Computed values

## slab model of the tetragonal HfO<sub>2</sub> (112) surface (P42/nmc, free-standing, 8 cation layers), indexed with a = 3.6 Å, b = 3.6 Å, c = 5.2 Å, coverage of 1 HF per 36 Å² on each surface
r2SCAN+rVV10 results
remark: not checked against measurements; it may have no barrier to the lower form; sensitive to the arrangement of H; only metastable
magnitude of the difference between its faces' vacuum levels: 0.00 eV
change in ionisation energy from the bare film (from the bulk band edge, mean of both faces): 2.48 eV

## slab model of the monoclinic ZrO<sub>2</sub> (-111) surface (P21/c, free-standing, 5 cation layers), with 1 adsorbed HF per face in a 44 Å² surface unit cell
LDA on r2SCAN+rVV10 geometries results
remark: not checked against measurements; sensitive to the arrangement of H
magnitude of the difference between its faces' vacuum levels: 0.00 eV

## slab model of the monoclinic Hf<sub>0.5</sub>Zr<sub>0.5</sub>O<sub>2</sub> (110) surface (P21/c, free-standing, 8 cation layers), interleaved Hf and Zr planes, top and bottom surfaces each with 5 H<sub>2</sub>O adsorbed per 38 Å² cell
PBEsol on r2SCAN+rVV10 geometries results
remark: not checked against measurements; some molecules are loosely bound and turn easily; sensitive to the arrangement of H
magnitude of the difference between its faces' vacuum levels: 0.23 eV